First-principles data

Compound; Space group; Case; Functional; Remark; Result
Zr4PtZn; C2/m; +2% equibiaxial strain in (001), other strain components zero; PW91; -; "density of states within about 0.2 eV of the Fermi level 0.751 states/eV per atom; energy relative to the unstrained cell 14.01 meV/atom; mean in-plane stress, positive in tension 5.178 GPa"
Zr2MoRu3Si3; Amm2; -1% uniaxial strain along [100]; r2SCAN meta-GGA; -; "density of states within about 0.2 eV of the Fermi level 0.554 states/eV per atom; energy relative to the unstrained cell 0.673 meV/atom; uniaxial stress, positive in tension -1.455 GPa"
Pb2BiNbO6; P4/mmm; at 2 GPa; revTPSS; -; density of states within about 0.2 eV of the Fermi level 0.207 states/eV per atom
InBiNi2O6; R3; -; r2SCAN meta-GGA; doubtful: a missing or small moment may come from starting with too little spin, or none; density of states within about 0.2 eV of the Fermi level 0.442 states/eV per atom
FeB4; Pnnm; -3% (010) biaxial strain; GGA-PBEsol; -; "density of states within about 0.2 eV of the Fermi level 0.302 states/eV per atom; energy relative to the unstrained cell 22.84 meV/atom; mean in-plane stress, positive in tension -17.92 GPa"
Ag2CuAl2; Immm; -; DFT-LDA; -; density of states within about 0.2 eV of the Fermi level 0.294 states/eV per atom
Ru2Pt2GeSi3; Pm; -; rSCAN; doubtful; density of states within about 0.2 eV of the Fermi level 0.083 states/eV per atom
Rh6PbGe; P-6m2; -; r2SCAN meta-GGA; -; density of states within about 0.2 eV of the Fermi level 0.792 states/eV per atom
Ge2Si; I4/mmm; -; GFN1-xTB (tight binding); -; "density of states within about 0.2 eV of the Fermi level 0.444 states/eV per atom; mean Fermi velocity 9.330 10⁵ m/s; energy relative to the Pm structure 501.4 meV/atom"
NiAgCu2; P21/m; -2% (010) biaxial strain; GGA-PBEsol; -; "density of states within about 0.2 eV of the Fermi level 0.467 states/eV per atom; energy relative to the unstrained cell 7.656 meV/atom; mean in-plane stress, positive in tension -4.875 GPa"
Li2ScTa; Pmm2; -; GGA-PBE; -; "density of states within about 0.2 eV of the Fermi level 0.839 states/eV per atom; mean Fermi velocity 2.983 10⁵ m/s"
SrCu2Ga; R-3m; +0.5% axial strain in the [0001] direction; r2SCAN meta-GGA; -; "density of states within about 0.2 eV of the Fermi level 0.446 states/eV per atom; mean Fermi velocity 6.597 10⁵ m/s; energy relative to the unstrained cell 0.122 meV/atom; uniaxial stress, positive in tension 0.504 GPa"
BaSrTiRuO6; P4mm; -0.75% (110) biaxial strain; vdW-DF2; -; density of states within about 0.2 eV of the Fermi level 0.390 states/eV per atom
HfVW2Si4; Pmm2; -; SCAN; -; density of states within about 0.2 eV of the Fermi level 0.515 states/eV per atom
ZrNbC; P2/m; -; DFT-LDA; -; density of states within about 0.2 eV of the Fermi level 0.647 states/eV per atom
rutile RuO2; -; -; GGA-PBE; -; density of states within about 0.2 eV of the Fermi level 0.570 states/eV per atom
IrPtGeSi; Pm; -; DFT-LDA; -; density of states within about 0.2 eV of the Fermi level 0.164 states/eV per atom
WTi2VSi4; Pmm2; -2.25% biaxial strain in the (001) plane; WC; -; density of states within about 0.2 eV of the Fermi level 0.605 states/eV per atom
SrZnOsO4; I4mm; at 3 GPa; r2SCAN+SOC; -; density of states within about 0.2 eV of the Fermi level 0.394 states/eV per atom
Pd2Ag3; P4/mmm; -; GGA-PBE; -; density of states within about 0.2 eV of the Fermi level 0.293 states/eV per atom
ZrW2TiSi4; Pmm2; +0.5% (100) biaxial strain; DFT-LDA; -; "density of states within about 0.2 eV of the Fermi level 0.423 states/eV per atom; energy relative to the unstrained cell 0.793 meV/atom; mean in-plane stress, positive in tension 1.685 GPa"
In2HN; R3m; on the lattice of Li2HN; r2SCAN meta-GGA; -; "density of states within about 0.2 eV of the Fermi level 0.145 states/eV per atom; mean Fermi velocity 3.604 10⁵ m/s"
NbW; Cmmm; +1.5% [010] uniaxial strain, lateral dimensions fixed; r2SCAN meta-GGA; -; "density of states within about 0.2 eV of the Fermi level 0.668 states/eV per atom; mean Fermi velocity 7.086 10⁵ m/s; energy relative to the unstrained cell 3.486 meV/atom; uniaxial stress, positive in tension 4.205 GPa"
Sn7Si3; Imm2; +2% (001) biaxial strain; r2SCAN+SOC; -; density of states within about 0.2 eV of the Fermi level 0.487 states/eV per atom